First-principles data

## β-ZrF4(100), ligand transfer F* + Zn(CH3)2 → CH3* + ZnF(CH3), which hands CH3 to a top Zr atom (originally bonded to 6 F), 1.54 nm² cell
r2SCAN+rVV10 results
remark: the saddle covers only part of the step; the saddle may be that of another motion
C-Zr separation at the saddle point (bond formed in the reaction): 2.48 Å
Zn-F separation at the saddle point (bond formed in the reaction): 2.14 Å
r(Zn-C) at the TS, bond broken: 2.06 Å
r(F-Zr) at the TS, bond broken: 1.97 Å
ω_imag at the TS, lower bound on its absolute value: 28 1/cm